Calculated properties

HfZr$_2$MoN$_4$ in Pmm2 / DFT-LDA / density of states within about 0.2 eV of the Fermi energy: 0.382 states/eV per atom
GeSi3C3Sn in Pm / WC (remark: doubtful: it includes the strain energy of another functional's geometry) / formation energy per atom: 0.3 eV per atom
In3P2As in Cm / r2SCAN+D3(BJ) (remark: doubtful: it includes the strain energy of another functional's geometry) / formation energy per atom: -0.4 eV per atom
In$_4$CN$_3$ in Pm$\bar{3}$m / DFT (PBEsol) / formation energy per atom: 0.5 eV per atom
Sr$_2$HfZrO$_6$ in Pmma / DFT (PBEsol) / ρ: 6.605 g cm⁻³ / average distance from each atom to its closest neighbor: 2.157 angstrom / lattice constant a: 8.115 angstrom / unit-cell parameter b: 5.779 angstrom / c-axis length: 5.800 angstrom
Cu$_2$CdSnO$_4$ in P$\bar{3}$m1 / MACE-MPA-0 (machine-learned potential) (remark: without LO-TO splitting) / maximum zone-center phonon frequency (no LO-TO splitting): 642 cm⁻¹
Pt$_3$IrAl$_4$ in R3, +1% uniaxial strain along [0001] / DFT (PBE) / density of states within about 0.2 eV of the Fermi energy: 0.467 states/eV per atom / strain energy: 0.831 meV atom⁻¹ / σ$_{uniaxial}$ (tensile > 0): 1.802 GPa
Cd$_6$SeTe$_5$ in P2/m / r2SCAN meta-GGA (remark: doubtful) / density of states within about 0.4 eV of the Fermi energy: 0.207 states/eV per atom
Ge4SSeTe2 in P1 / rev-vdW-DF2 / formation energy per atom: -0.2 eV per atom
B1 titanium monocarbide, at 8 GPa / MS2 / density of states within about 0.2 eV of the Fermi energy: 0.130 states/eV per atom
CdI2-type magnesium iodide, +1.2% biaxial strain in the (0001) plane / vdW-DF2 / average electron effective mass: 0.26 m0
InAu$_3$O$_2$ in Pmma / r2SCAN meta-GGA / computed VBM–CBM gap: 0.0 eV
BAlSb2 in R3m, +0.5% biaxial strain in the (0001) plane / vdW-DF-C09 / average volume per atom: 24 Å^3/atom
GeSc2Se2Te2, sheet / DFT (PBEsol) (remark: doubtful) / work function φ: 5.6 eV
ordered PbS$_{0.375}$Se$_{0.625}$ in P2/m / r2SCAN meta-GGA / ρ: 7.845 g cm⁻³ / average distance from each atom to its closest neighbor: 3.028 angstrom / lattice constant a: 8.623 angstrom / unit-cell parameter b: 4.312 angstrom / c-axis length: 12.23 angstrom / ∠(a, c) of the conventional cell: 90.01 deg
Mg5STe4 in I4/mmm / DFT (PBE) / computed VBM–CBM gap: 0.7 eV